Computed values

AlNpO3 [No. 167] by r2SCAN → energy separation to the next valence band of the same spin 0.01 eV
Zn2In [No. 194] by r2SCAN → mean atoms-in-molecules (AIM) basin volume for Zn 16.2 Å^3, mean atoms-in-molecules (AIM) basin volume for In 22.9 Å^3
ScMg2Cu [No. 63] by r2SCAN → lightness (L*) 86, a* -1, CIELAB b* 11, CIELAB chroma 11
BaCoRuO6 [No. 149] by r2SCAN+U → magnitude of e²qQ/h at the Co site 12.7 MHz, highest Co NQR frequency 2.73 MHz, EFG tensor eigenvalue Vzz for Ru -9.42 ×10²¹ V/m², Ru-site field-gradient asymmetry parameter 0.00, magnitude of e²qQ/h at the Ru site 105 MHz, highest Ru NQR frequency 31.4 MHz
SrSbAs [No. 6] by r2SCAN+rVV10 → calculated SOC-corrected band gap 0.00 eV
Cu2AuGaSe4 [No. 121] by r2SCAN → wavelength of the dip in R(λ) 610 nm, reflectance at the local minimum of the reflection spectrum 3 %
FrCaH3 [No. 221] by r2SCAN → n(H 1s) per atom summed over filled states 1.6, occupied H 1s band center relative to the valence band maximum -0.69 eV
Ta4FeAl [P4/mcc] by r2SCAN → n(Ta 5d) per atom summed over filled states 4.0, occupied Ta 5d band center relative to the Fermi level -1.99 eV, n(Fe 3d) per atom summed over filled states 6.7, occupied Fe 3d band center relative to the Fermi level -2.53 eV, n(Al 3p) per atom summed over filled states 2.5, occupied Al 3p band center relative to the Fermi level -3.03 eV
La2Au3 [No. 166] by r2SCAN → cell volume per atom 27 Å³/atom
Sr2AgO2F [No. 166] by r2SCAN → mean atoms-in-molecules (AIM) charge on Ag 0.38 e, mean atoms-in-molecules (AIM) charge on Sr 1.60 e, mean atoms-in-molecules (AIM) charge on O -1.34 e, mean atoms-in-molecules (AIM) charge on F -0.89 e
Zr2AuIn [Pmmm] by r2SCAN → magnetic moment 0.0 μB per atom
half-Heusler LiCdAs by HSE06 → calculated direct gap Eg^dir 0.69 eV, calculated SOC-corrected band gap 0.60 eV
Hf2Co2Ir2ZnAl [No. 115] by r2SCAN → Fermi-level density of states 0.25 per eV per atom
Fe2NiPd6 [No. 69] by r2SCAN → cell volume per atom 14 Å³/atom
Ca3SnSe4 [No. 123] by r2SCAN+rVV10 → shear elastic modulus 33.6 GPa, modulus of elasticity in tension 83.5 GPa, Poisson's ratio 0.24, density 4.40 g/cc, bulk modulus B 54.3 GPa, universal elastic anisotropy index 0.88
Ce4O3N [Pm-3m] by r2SCAN → cell volume per atom 16 Å³/atom